DFT results

Within PBEsol (partly with r²SCAN force constants) + T-matrix and Boltzmann transport, a lead-on-indium substitution in bixbyite indium(III) oxide in Ia3̄ (C2-symmetric In site, charge +1, no free-carrier scattering, 1e20 defects/cm³) (remark: the same calculation in r2SCAN missed its lab check on dopants that give free carriers; the defect's scattering is probably a little low) is found to have a κ_L at 200 K of 19.3 W/(m·K), a κ_L at 400 K of 8.68 W/(m·K) and a κ_L at 600 K of 5.86 W/(m·K).
Within PBE0-D3(BJ)/SMD//B3LYP-D4, the aqueous cleavage of the Si-N bond of Si(NHSiH3)(NH2)2-NH2 (a cluster model of silicon nitride) by HF with HCl (3 further explicit waters, etchant at 1 mol/L, its parts already together, associative path) (remark: this method missed its lab check) is found to have a ΔG_RC relative to isolated reactants (T = 25 °C) of -44.6 kJ/mol, a first transition-state free energy referenced to the reactants at infinite separation (silicon–oxygen bond formation, 25 °C) of -18.3 kJ/mol, a G(first intermediate, adduct) − G(separated reactants) at 25 °C of -44.3 kJ/mol, a Gibbs free energy change from the separated reactants to the second intermediate, an adduct, at 25 °C of -49.9 kJ/mol, a Gibbs energy ΔG at 25 °C of the third intermediate (an adduct) referenced to infinitely separated reactants of -87.0 kJ/mol and a Gibbs free energy change from the separated reactants to the fourth intermediate (an adduct) at 25 °C of -91.4 kJ/mol.
An O atom (neighbours Ga at 1.84 Å (which has 4 O), Zn at 1.89 Å (4 O), Zn at 2.07 Å (4 O)) in amorphous Ga-Zn oxide (Ga:Zn = 1:1) (defect-free, quenched sample 7, 1 eV broadening, energy scale calibrated to ZnO's measured peak) was studied in LAK with a full core hole on r²SCAN geometries (remark: such values missed their lab check; a learned potential made the glass), where its O K-edge absorption threshold (taken at a cross-section of 0.25 Mb) equals 532.00 eV, its normalized first moment of the O K-edge XAS spectrum over 528–548 eV equals 538.35 eV, its 1st peak energy in O K-XANES (of 4 peaks) equals 533.7 eV, its O K-edge absorption peak energy (2nd of 4 peaks) equals 535.2 eV, its E_peak (O K-edge absorption, peak 3 of 4) equals 537.9 eV and its 4th peak energy in O K-XANES (of 4 peaks) equals 545.2 eV.
Within DD-r²SCAN, a tungsten-site vacancy in 2H-tungsten disulphide (net spin 0 μB at charge 0 and 1 μB at charge -1) (remark: the carrier changes its orbital on the way; such barriers missed their lab check, and real ones can be far lower) is found to have a Marcus barrier for valence-band hole capture by the -1 charge state of 0.12 eV.
An ordered monolayer of the carboxylic acid C5H10O2 (R-COOH → RCOO* + H*, R = butyl, H* on a surface anion) on clean β-Ga₂O₃ (010) surface (4.37 molecules per nm², 3 per cell) was studied in rev-vdW-DF2, where its gauche defect count of the molecular tails equals 0 per cell, its mean number of adsorbate–substrate bonds equals 1.67 per molecule and its avg. bond length, adsorbate O to substrate Ga equals 2.01 Å.
Within r²SCAN ΔSCF on r²SCAN+rVV10 geometries, a C atom (in C2H5; bonded to 3 H and C) of reacted ZnEt2 (split into C2H5Zn (on N) and C2H5 (on Si)) on pristine β-Si₃N₄(101̄0) (coverage 0.76 per nm²) (remark: not checked against measurements; other products may be lower) is found to have a ΔE_B(C 1s) versus C bonded to 3 H and C in ZnEt2 vapour of 0.06 eV, an initial-state part of the C 1s shift (relative to C bonded to 3 H and C in gaseous ZnEt2) of 1.16 eV and a final-state contribution to the C 1s core-level binding-energy shift relative to C bonded to 3 H and C in gas-phase ZnEt2 of -1.10 eV.
a (001)-oriented ferroelectric PbTiO₃ film (P4mm) sandwiched between short-circuited VN(001) electrodes (16 cation planes thick, ending in TiO2 below and PbO above, rock-salt VN strained to fit the film, abrupt single-domain model, polarized toward the top interface, planes counted from the interface that the polarization points away from) was studied in r²SCAN+rVV10 (remark: not checked against measurements; the electrode is strained by up to 5.3%), where its average Bader charge of the cations in cation plane 1 equals 2.26 e, its average Bader charge of the cations in cation plane 2 equals 1.43 e, its average Bader charge of the cations in cation plane 3 equals 2.29 e, its average Bader charge of the cations in cation plane 4 equals 1.43 e, its average Bader charge of the cations in cation plane 5 equals 2.29 e and its average Bader charge of the cations in cation plane 6 equals 1.43 e.
Within LAK on r²SCAN geometries, an O atom (bonded to 4 Ga; 3.44 Å from the defect) at interstitial H (charge +1; as a hydroxyl; nearest metals Ga at 2.4 Å, Ga at 2.5 Å, In at 3.0 Å, Ga at 3.2 Å and Ga at 3.3 Å) in a-InGaO (In:Ga = 1:2) (remark: such values missed their lab check; a learned potential made the glass; includes a lasting rearrangement of the glass) is found to have a ¹⁷O C_Q of 2.88 MHz.